At the SevenNet-l3i5+D3(BJ) (machine-learned potential) level, hexagonal B4N3P [P-6m2] (remark: doubtful: it relaxed to a cell whose proportions differ from the given one's by over 8%) shows an E_f of -0.34 eV per atom.

At the r²SCAN+rVV10 level, monoclinic Ti4CoNi3Si4 [Pm] (remark: doubtful: it includes the strain energy of another functional's geometry) shows an E_f of -0.86 eV per atom.

According to revPBE, tetragonal Sr2HfPbO6 [P4/mmm] (remark: doubtful: it includes the strain energy of another functional's geometry) has an E_f of -2.38 eV per atom.

At the revTPSS level, tetragonal RuNiGeSi [P4mm] (remark: doubtful: it includes the strain energy of another functional's geometry) shows an E_f of -0.42 eV per atom.

At the PBEsol level, rock-salt NbC [Fm-3m] shows an E_f of -0.63 eV per atom. Measurements on it find a formation enthalpy of -33.2 kcal/mol (298 K).

According to LDA, CuZnO2 [P4mm] has an E_f of -0.97 eV per atom.

At the r²SCAN+rVV10 level, monoclinic HfPtS4 [P2/m] (remark: doubtful: it includes the strain energy of another functional's geometry) shows an E_f of -1.11 eV per atom.

According to r2SCAN, orthorhombic SnGeSeTe [Pmn21] (remark: doubtful: it includes the strain energy of another functional's geometry) has an E_f of -0.22 eV per atom.

At the PBE level, a sheet of TaNbS2Se2 shows an E_f of -0.95 eV per atom.

At the LDA level, cubic HgGaAl4Se8 [F-43m] (remark: doubtful: it includes the strain energy of another functional's geometry) shows an E_f of -0.67 eV per atom.

At the PBEsol level, monoclinic GeSn3Si2N8 [C2] shows an E_f of -0.25 eV per atom.

According to MACE-MPA-0 (machine-learned potential), monoclinic HfSnO4 [P2/c] has an E_f of -2.74 eV per atom.